Simulation summary

CSi3O8 [C2/m]
functional: DFT-PBE
mean electron mass: 0.72 m_e

In2PSb [P-4m2, #115]
functional: DFT-PBE
remark: without LO-TO splitting
top optical phonon: 261 cm-1

Au7O4Tl [C2/m, #12]
functional: PBEsol0
calculated band gap: 2.44 eV

Hf3O8Zr [Amm2, #38], +1.5% biaxial strain in the (010) plane
functional: PET-OMAD-S (machine-learned potential)
volume: 11.1 Å³/atom

InGaN2 [P-4m2]
functional: GFN1-xTB (tight binding)
remark: without LO-TO splitting
top optical phonon: 437 cm-1

O6Pb2RuZr [P4/mmm, #123]
functional: DFT-PBEsol
density: 8.857 g/cm³
mean distance to the nearest neighbour: 2.158 Å
lattice constant a: 4.034 Å
lattice constant c: 8.095 Å
mean distance from the Pb site to its 12 nearest neighbours: 2.856 Å

O5TaV [P2/m, #10]
functional: DFT-PBEsol
lattice constant a: 5.422 Å
lattice constant b: 3.423 Å
lattice constant c: 11.80 Å
density: 4.730 g/cm³
mean distance to the nearest neighbour: 1.785 Å
β of the conventional cell: 91.65 °

CuFeP [P-62m], at 2 GPa
functional: vdW-DF
net moment: 0.64 μB/atom

SbTe4 [P4/mcc, #124]
functional: DFT-PBE
density: 6.202 g/cm³
mean distance to the nearest neighbour: 2.933 Å
lattice constant a: 6.474 Å
lattice constant c: 8.076 Å
mean distance from the Sb site to its 8 nearest neighbours: 3.241 Å

rock-salt ScN [Fm-3m], +2.4% biaxial strain in the (001) plane
functional: revPBE
density of states within about 0.2 eV of the Fermi level: 0.014 states/eV per atom
energy relative to the unstrained cell: 15.04 meV/atom
mean in-plane stress, positive in tension: 8.458 GPa

Ga2AlAs2Sb [Cm], +2.25% shear strain between [001] and [010]
functional: DFT (LDA)
energy relative to the unstrained cell: 1.400 meV/atom
shear stress: 0.827 GPa

B2NP [P-6m2, #187]
functional: DFT (LDA)
energy of formation: 0.02 eV/atom

AgAsCa [P6_3/mmc, #194]
functional: DFT (LDA)
bulk modulus: 68 GPa

α-GeSe, -3% uniaxial strain along [001]
functional: MS2
mean electron mass: 0.23 m_e

GeIn2O7Sn [Cm, #8]
functional: DFT-PBE
volume: 14.3 Å³/atom

Ga3AlO6 [Cm], +1.2% uniaxial strain along [100]
functional: DFT-PBEsol
volume: 10.3 Å³/atom

RbV4O10 [C2/m]
functional: PBE+U
net moment: 0.07 μB/atom

WSiC2 [P3m1]
functional: SCAN
density of states within about 0.2 eV of the Fermi level: 0.260 states/eV per atom
mean Fermi velocity: 4.768 10⁵ m/s

YScAlN3 [Imm2]
functional: DFT-PBEsol
energy of formation: -1.58 eV/atom

ReS4W, two-dimensional (2D) nanosheet
functional: DFT-PBE
work function: 4.30 eV

Bi2Rb3 [C2/c, #15]
functional: PET-OMAD-S (machine-learned potential)
volume: 45.1 Å³/atom

AlGa4N5 [R3m, #160]
functional: r2SCAN+rVV10
mean electron mass: 0.19 m_e

AlB3N4 [Imm2, #44], at 3 GPa
functional: r2SCAN+D3(BJ)
calculated band gap: 2.60 eV

Co3Ni2Pd5 [Cmmm, #65]
functional: MACE-MPA-0 (machine-learned potential)
bulk modulus: 177 GPa